The (001) surface of Na2SnGeI3Br3 (P21/m) was studied in r2SCAN+rVV10, where its surface formation energy equals 0.1 J/m2.
The (211) surface of BiCoSe (bismuth cobalt selenide) (#198) (spin polarization neglected) was studied in r2SCAN+rVV10 (remark: may be polar), where its surface formation energy equals 1.1 J/m2.
The (001) surface of CsGaSb₄ (cesium gallium antimonide) (#62) was studied in r2SCAN (remark: may be polar), where its surface formation energy equals 0.4 J/m2.
The (0001) surface of Ni₁₁O₁₂ (nickel oxide) (#164) was studied in r2SCAN, where its surface formation energy equals 1.7 J/m2.
Within PBEsol, the (111) surface of In8GeO8 (Fm-3m) is found to have a surface formation energy of 0.5 J/m2.
The (201̄) surface of AlZnNOF₆ (#12) was studied in r2SCAN+rVV10, where its surface formation energy equals 0.5 J/m2.
The (011̄2) surface of delafossite RhCuO₂ (#166) was studied in r2SCAN+rVV10, where its surface formation energy equals 1.4 J/m2.
Within r2SCAN, the (010) surface of Mn₂BeB (manganese beryllium boride) (#38) is found to have a surface formation energy of 2.4 J/m2.
The (11-20) surface of YSi2 (P6/mmm) was studied in r2SCAN, where its surface formation energy equals 0.6 J/m2.
Within r2SCAN, the (001) surface of La₄TiV₄O₁₅ (lanthanum titanium vanadium oxide) (#15) (remark: perhaps lowered by a distortion) is found to have a surface formation energy of 1.3 J/m2.
Within r2SCAN+rVV10, the (112) surface of HgCs₂SiTe₄ (#15) (remark: perhaps lowered by a distortion) is found to have a surface formation energy of 0.3 J/m2.
Within r2SCAN, the (112̄0) surface of Fe₇Ru₂Si₉ (iron ruthenium silicide) (#164) (spin polarization neglected) is found to have a surface formation energy of 1.8 J/m2.
Within r2SCAN, the (011) surface of LaCu2O4 (C2/m) is found to have a surface formation energy of 0.6 J/m2.
The (131) surface of Sr2PtAs2 (Cmc21) was studied in r2SCAN+rVV10, where its surface formation energy equals 1.0 J/m2.
The (100) surface of ThLa₄Po₅ (#87) was studied in r2SCAN, where its surface formation energy equals 0.5 J/m2.
Within r2SCAN, the (111) surface of RuGa2Al (P42/mnm) (remark: may be polar) is found to have a surface formation energy of 1.4 J/m2.